Computed values

Cu2SiSe3 in Cc, biaxially strained by -2.4% in the (010) plane by r2SCAN meta-GGA → mh* (harmonic average over directions) 0.335 mₑ, strain energy 10.27 meV atom⁻¹, mean in-plane stress (negative in compression) -3.287 GPa
C4H5N3O2 in P1, +3% uniaxial strain along [100], other dimensions held by r2SCAN+D3(BJ) → mh* (harmonic average over directions) 1.638 mₑ, strain energy 0.413 meV atom⁻¹, σ (uniaxial, tension positive) 0.450 GPa
ScHOSe in Cmc2_1 by r2SCAN+D3(BJ) → mh* (harmonic average over directions) 0.751 mₑ
Pd2Sr2TeSeO12 in C2 by r2SCAN meta-GGA → mh* (harmonic average over directions) 3.385 mₑ
SnSiO3 in R3m by HSE06 hybrid DFT → mh* (harmonic average over directions) 0.451 mₑ
MgCd4Zn3Te8 in P3m1 by MS-B86bl → mh* (harmonic average over directions) 0.266 mₑ
MgPb2Se3 in Immm, ε_biax = +3% in the (001) plane, all other strains zero by DFT (PBEsol) → mh* (harmonic average over directions) 0.201 mₑ, strain energy 16.83 meV atom⁻¹, mean in-plane stress (negative in compression) 3.373 GPa
C6H4BrNO3 in P2_1/c, P = 3 GPa by HSE06+D3 (remark: doubtful) → mh* (harmonic average over directions) 1.024 mₑ
Hg2Pb3S4Te in Imm2, lattice parameters set to Cd3Hg2S4Te values by r2SCAN meta-GGA → mh* (harmonic average over directions) 1.575 mₑ
ordered W0.25Mo0.75S1.5Se0.5 in Imm2, P = 0.5 GPa by r2SCAN+D3(BJ) → mh* (harmonic average over directions) 0.738 mₑ
ordered Mg0.5Zn0.5SnO3 in R3 by revTPSS → mh* (harmonic average over directions) 1.808 mₑ
K3BBi2 in C2/c by DFT (PBEsol) → mh* (harmonic average over directions) 0.533 mₑ
VNbHf2O8F2 in Cm by r2SCAN meta-GGA (remark: doubtful) → mh* (harmonic average over directions) 2.526 mₑ
Bi3AgS5 in C2/m, biaxially strained by +3% in the (100) plane by DFT (PBEsol) (remark: doubtful: the gap is so narrow that the bands may be inverted) → mh* (harmonic average over directions) 1.031 mₑ
Rb2SbSeCl5 in I4mm by PBEsol+U (remark: doubtful: the gap is so narrow that the bands may be inverted) → mh* (harmonic average over directions) 0.822 mₑ
C5H11NO2 in P2_1/c by optB88-vdW (remark: doubtful) → mh* (harmonic average over directions) 5.185 mₑ
TlKO in C2/m, -2.4% [010] uniaxial strain by DFT (PBEsol) → mh* (harmonic average over directions) 1.450 mₑ, strain energy 2.370 meV atom⁻¹, σ (uniaxial, tension positive) -1.285 GPa
thiourea (CH4N2S) in Pnma, at 4 GPa by rVV10 (remark: doubtful) → mh* (harmonic average over directions) 1.015 mₑ
Mg2Be3S4Se in Imm2 by DFT (PBEsol) → mh* (harmonic average over directions) 0.733 mₑ
MnAgNaTe2 in Cm, P = 0.5 GPa by DFT (PBEsol) → mh* (harmonic average over directions) 0.308 mₑ, largest atomic spin magnetic moment 4.053 μ_B
C7H16F3NO3S in P-1, P = 2 GPa by HSE06+D3 (remark: doubtful) → mh* (harmonic average over directions) 7.023 mₑ
MgGeO3 in Pbca, -2.25% biaxial strain in the (001) plane, other dimensions held by r2SCAN meta-GGA → mh* (harmonic average over directions) 6.110 mₑ, strain energy 11.12 meV atom⁻¹, mean in-plane stress (negative in compression) -7.389 GPa
MgCdTe2 in R3m by r2SCAN meta-GGA → mh* (harmonic average over directions) 0.320 mₑ
C4H14I2CoN2O6 in P2_1/c by WC (remark: doubtful) → mh* (harmonic average over directions) 4.751 mₑ